Calculated properties

PBE run on aluminum chromium oxide Al3CrO6 [R3, rhombohedral] finished: formation energy = -2.70 eV/atom
r2SCAN+U run on cubic ZrMnF6 finished: mean atomic volume = 17.6 A^3/atom
rev-vdW-DF2 run on rhombohedral CsGeCl3 finished: density ρ = 3.34 g cm⁻³, energy relative to competing phases = -24 meV/atom; vs experiment: CsGeCl3 (hexagonal): density 3.15 g/cm³ (298 K)
r2SCAN run on LiBe2(BO3)F2 [R32] finished: magnetization M = 0.00 μB per atom
r2SCAN+rVV10 run on potassium tantalum vanadium nitride K2TaVN4 [C2221, orthorhombic], no spin finished: formation energy = -1.04 eV/atom
r2SCAN run on scandium titanium beryllium carbide Sc2TiBeC4 [Immm, orthorhombic] finished: formation energy = -0.52 eV/atom
r2SCAN+U run on cesium potassium molybdenum fluoride CsK2MoF6 [F-43m, cubic] finished: mean atomic volume = 19.0 A^3/atom
r2SCAN+U run on perovskite VKF3 [Pm-3m, cubic] finished: current spin polarization P (maximized over direction) = 0.0 %, maximum altermagnetic spin splitting = 0.00 eV, average AM spin splitting = 0.000 eV
r2SCAN+rVV10 run on TaOCl3 [P42/mnm, tetragonal] finished: magnetization M = 0.00 μB per atom
r2SCAN+U run on NiPdO5P [C2/c, monoclinic] finished: largest atomic magnetic moment = 1.71 Bohr magnetons, magnetic polarization J = 0.00 T, energy change from FM to the most stable non-FM ordering = -9.9 meV per magnetic atom
r2SCAN run on Lu2Ni2Sn intermetallic [P4/mbm, tetragonal] finished: computed energy band gap = 0.00 eV
r2SCAN+rVV10 run on TlSiI3 [Pna21, orthorhombic] finished: magnetization M = 0.00 μB per atom
evGW0 from PBE run on sodium molybdenum oxide Na2MoO4 [Fd-3m, cubic] finished: minimum direct band gap (evGW0) = 7.73 eV; vs experiment: optical gap 4.57 eV (absorption edge from [F(R)hv]^2 plot, UV-Vis diffuse reflectance)
r2SCAN+rVV10 run on mercury platinum iodide HgPt2I6 [C2/c, monoclinic] finished: computed energy band gap = 1.32 eV
PBE run on praseodymium rhenium silicide PrRe4Si2 [Pnnm, orthorhombic] finished: mean atomic volume = 16.7 A^3/atom
PBEsol+DMFT at 600 K with a fixed double counting run on calcium yttrium rhodium germanide CaYRh4Ge4 [P4/mmm, tetragonal] finished: magnetic-ion contribution to the states at the poorer edge of the DMFT gap (0 if there is no gap or a wide band sets it) = 0.0 %
r2SCAN+rVV10 run on TlBiSeBr2 [Pnma] finished: mean atomic volume = 31.5 A^3/atom
r2SCAN+U run on Au2V2F15 [P-1] finished: density ρ = 4.36 g cm⁻³, energy relative to competing phases = 23 meV/atom
r2SCAN+rVV10 run on P2O2Br8 [P-1, triclinic] finished: formation energy = -0.68 eV/atom
HSEsol run on MgAl2Te4 [I-4] finished: computed energy band gap = 2.87 eV
DD-r2SCANH with spin-orbit coupling run on magnesium zirconium bromide Mg2ZrBr6 [P3m1, trigonal] finished: DD-r2SCANH minimum direct gap minus fundamental gap = 0.16 eV
r2SCAN+U run on cobalt fluoride Co2F3 [C2/c, monoclinic] finished: formation energy = -1.71 eV/atom
r2SCAN run on TaCoNi2 [Amm2] finished: magnetization M = 0.00 μB per atom
PBE run on holmium lutetium sulfide HoLuS2 [R-3m, rhombohedral] finished: density ρ = 8.35 g cm⁻³, energy relative to competing phases = -2 meV/atom, N(E_F) = 0.44 per eV per atom
r2SCAN run on KAlH4 [I41/amd] finished: density ρ = 1.14 g cm⁻³, energy relative to competing phases = 25 meV/atom, cohesive energy = 2.55 eV/atom; vs experiment: KAlH4 (Pnma): density 1.24 g/cm³
HSEsol run on RbAu intermetallic [P63/mmc, hexagonal] finished: computed energy band gap = 0.00 eV
r2SCAN+rVV10 run on lithium zinc aluminum selenide LiZn2AlSe4 [I-42m, tetragonal] finished: density ρ = 4.43 g cm⁻³, energy relative to competing phases = 6 meV/atom, cohesive energy = 3.47 eV/atom
r2SCAN run on zirconium nickel silicide Zr6Ni16Si7 [Fm-3m, cubic] finished: mean atomic volume = 12.7 A^3/atom
r2SCAN run on Li2Mn3O7B2 [Cc, monoclinic] finished: mean atomic volume = 10.5 A^3/atom
r2SCAN run on chromium aluminum silicide CrAlSi [P4/nmm, tetragonal] finished: magnetization M = 0.00 μB per atom
r2SCAN run on CrSiP2N6 [C2/c, monoclinic] finished: formation energy = -0.61 eV/atom
HSE06 run on Th2N2Se [P-3m1, trigonal] finished: computed energy band gap = 2.34 eV